Computed values

unimolecular rate theory on CCSD(T)//PBE0-D3(BJ) gives gaseous SiBr3N(CH3)2 (10 Pa in 100 Pa N2) (remark: the same calculation in ωB97M-V missed its lab check on main-group rates) a common logarithm of the upper bound to the total one-step unimolecular thermal decomposition rate in s⁻¹ at 100 °C of -30.8, a common logarithm of the upper bound to the total one-step unimolecular thermal decomposition rate in s⁻¹ at 200 °C of -20.6, a common logarithm of the upper bound to the total one-step unimolecular thermal decomposition rate in s⁻¹ at 300 °C of -13.6, a common logarithm of the upper bound to the total one-step unimolecular thermal decomposition rate in s⁻¹ at 400 °C of -8.7 and a lower bound on the temperature at which the total one-step unimolecular decomposition rate reaches 0.01 s⁻¹ of 610 °C. unimolecular rate theory on PBE0-D3(BJ) predicts that gaseous CoCp(CO)2 (10 Pa in 100 Pa of N2) (remark: the same calculation in ωB97M-V missed its lab check on main-group rates; the fastest channel needs a change of spin, so may be far slower) has a common logarithm of the upper bound to the total one-step unimolecular thermal decomposition rate in s⁻¹ at 100 °C of -0.6, a common logarithm of the upper bound to the total one-step unimolecular thermal decomposition rate in s⁻¹ at 200 °C of 2.8, a common logarithm of the upper bound to the total one-step unimolecular thermal decomposition rate in s⁻¹ at 300 °C of 4.5, a common logarithm of the upper bound to the total one-step unimolecular thermal decomposition rate in s⁻¹ at 400 °C of 5.5 and a lower bound on the temperature at which the total one-step unimolecular decomposition rate reaches 0.01 s⁻¹ of 75 °C. unimolecular rate theory on PBE0-D3(BJ) predicts that gaseous SiBr4 (10 Pa in 100 Pa N2) (remark: the same calculation in ωB97M-V missed its lab check on main-group rates) has a common logarithm of the upper bound to the total one-step unimolecular thermal decomposition rate in s⁻¹ at 100 °C of -32.4, a common logarithm of the upper bound to the total one-step unimolecular thermal decomposition rate in s⁻¹ at 200 °C of -22.4, a common logarithm of the upper bound to the total one-step unimolecular thermal decomposition rate in s⁻¹ at 300 °C of -16.0 and a common logarithm of the upper bound to the total one-step unimolecular thermal decomposition rate in s⁻¹ at 400 °C of -11.7. unimolecular rate theory on r2SCAN-D4//PBE0-D3(BJ) predicts that gaseous Si(CH3)3(OCH(CH2N(CH3)2)(CH3)) (10 Pa in 100 Pa N2) (remark: the same calculation in ωB97M-V missed its lab check on main-group rates; faster routes may be missing) has a common logarithm of the upper bound to the total one-step unimolecular thermal decomposition rate in s⁻¹ at 100 °C of -18.2, a common logarithm of the upper bound to the total one-step unimolecular thermal decomposition rate in s⁻¹ at 200 °C of -9.7, a common logarithm of the upper bound to the total one-step unimolecular thermal decomposition rate in s⁻¹ at 300 °C of -4.2, a common logarithm of the upper bound to the total one-step unimolecular thermal decomposition rate in s⁻¹ at 400 °C of -0.3 and a lower bound on the temperature at which the total one-step unimolecular decomposition rate reaches 0.01 s⁻¹ of 350 °C.